Calculated properties

Within optB88-vdW//rev-vdW-DF2, CH₂CH on the mixed silicon/titanium-terminated Ti₅Si₃ (0001) surface (remark: the same calculation in rev-vdW-DF2 missed its lab check; the program warned about an electronic state; some starts fell apart, so it may be short-lived) is found to have a formation energy (against CH4(g) and H2(g)) of 0.79 eV.

Within r2SCAN, oxygen vacancy (V_O) close to the interface between amorphous Y₂O₃ and amorphous SiO₂ (5.3 Å into the amorphous Y2O3 from interface 1, at a site bonded to 3 Y, Fermi level at the VBM of amorphous Y2O3, against O2 molecules) (remark: one site in one model; a lower structure may be missing; not checked against measurements) is found to have a formation energy (charge +2) of 0.30 eV.

ring-closed CH₂CH₂CHCHCH adsorbed on the aluminum-terminated (101̄1) face of Ni₂Al₃ was studied in RPBE//rev-vdW-DF2 (remark: the same calculation in rev-vdW-DF2 missed its lab check), where its formation energy (against CH4(g) and H2(g)) equals 5.06 eV.

Within HSE06, As_Ga near the pseudomorphic In₀.₅Ga₀.₅As/InP(001) heterointerface (2.3 Å into the In0.5Ga0.5As from interface 1, at a site bonded to 4 As, Fermi level at the VBM of In0.5Ga0.5As, against grey As and α-Ga) (remark: one site in one model; a hybrid's energy for a metal is a doubtful reference; not checked against measurements) is found to have a formation energy (charge +2) of 1.66 eV, a formation energy (charge +1) of 1.83 eV and a formation energy (charge 0) of 2.29 eV.

Within optB88-vdW//rev-vdW-DF2, atomic O on tetragonal-phase WSi₂(112), Si termination, precovered by 12.1 O per nm² (1.24 nm² cell) (remark: the same calculation in rev-vdW-DF2 missed its lab check on clean surfaces; the surface itself rearranges; the layer rearranges into a higher form than its reference, and a lower one may exist; may include a further rebuilding of the surface) is found to have a formation energy (against H2O(g) and H2(g)) of -1.26 eV and a change in adsorption energy from the clean surface (positive if weaker) of -0.19 eV.

Mo(N(CH3)2)3 adsorbed on Si-terminated tetragonal MoSi2(112) precovered with 1.2 N(CH3)2 per nm² (1.65 nm² cell) was studied in optB88-vdW//rev-vdW-DF2 (remark: the same calculation in rev-vdW-DF2 missed its lab check on clean surfaces), where its formation energy (against Mo(s), CH4(g), NH3(g) and H2(g)) equals 2.66 eV and its change in adsorption energy from the clean surface (positive if weaker) equals -0.12 eV.

interstitial oxygen near the interface between amorphous HfO₂ and the underlying amorphous InGa₃Zn₂O₈ (0.0 Å into the amorphous HfO2 from interface 2, bonded to 2 O at charge +2, bonded to 2 Hf + 1 In + 1 Zn at charge -2, Fermi level at the VBM of amorphous InGa3Zn2O8, against O2 molecules) was studied in HISS (remark: one site in one model; its depth differs with its charge; not checked against measurements), where its formation energy (charge +2) equals -1.89 eV and its formation energy (charge +1) equals -1.07 eV.

Within RPBE//rev-vdW-DF2, CoH(PF3)2 adsorbed on Co/Si-terminated CoSi2(110) (remark: the same calculation in rev-vdW-DF2 missed its lab check) is found to have a formation energy (against Co(s), HF(g), PH3(g) and H2(g)) of -3.56 eV.

Within HSE06, interstitial oxygen near the interfaces of a HfO₂/SiO₂ bilayer dielectric on Si(110) (0.4 Å into the Si from interface 1, the upper (110) face of Si against SiO2, bonded to 2 Si at charge 0, bonded to 2 Si at charge -2, Fermi level at the VBM of Si, against O2 molecules) (remark: one site in one model; not checked against measurements) is found to have a formation energy (charge 0) of -3.66 eV.

adsorbed NH₂ on Rh(111) with preadsorbed PF₃ at 3.0 per nm² (1.01 nm² cell) was studied in rev-vdW-DF2 (remark: this method missed its lab check on clean surfaces), where its formation energy (against NH3(g) and H2(g)) equals -0.54 eV and its change in adsorption energy from the clean surface (positive if weaker) equals -0.06 eV.

interstitial hydrogen near the interface between amorphous Al₂O₃ and bixbyite In₂O₃(001) (0.4 Å into the amorphous Al2O3 from interface 2, bonded to 1 O at charge +1, bonded to 1 In at charge -1, Fermi level at the VBM of bixbyite In2O3, against H2 molecules) was studied in r2SCAN (remark: one site in one model; not checked against measurements), where its formation energy (charge +1) equals -2.66 eV and its formation energy (charge -1) equals 4.24 eV.

NH₂NH(ads) on Ir(111) with an initial EtCp coverage of 1.9 per nm² (1.61 nm² cell) was studied in rev-vdW-DF2 (remark: this method missed its lab check on clean surfaces), where its formation energy (against NH3(g) and H2(g)) equals 0.86 eV.